Compound  System  Theory  Remark  Result
(101) face of α-cristobalite SiO2 bearing 2.4 –OSi(CH3)3 and 2.4 –OH groups per square nanometer  band of the antisymmetric C-H stretch of CH3 bonded to Si (10 modes per cell) at the reacting site after the step O-H* + SiMe3(NMe2) → O-SiMe3* + HNMe2, 1.6 nm² supercell  rev-vdW-DF2  such values missed their lab check in r2SCAN+rVV10; one of several forms of this termination; the product may have lower forms  harmonic wavenumber (intensity-weighted mean) 3021 cm-1
hydroxylated monoclinic HfO2(-111) surface (2.3 terminal OH/nm², 2.3 bridging OH/nm²)  Cl atom (bonded to Hf of the surface; accepting an H bond from O) of reacted SiMe2Cl2 (split into C2H6ClSi (on Hf and O) and Cl (on Hf)), at a coverage of 0.76/nm²  PBEsol ΔSCF on r2SCAN+rVV10 geometries  not checked against measurements; other products may be lower  core-level Cl 2p3/2 binding-energy shift (relative to Cl bonded to Si in gaseous SiMe2Cl2) -2.83 eV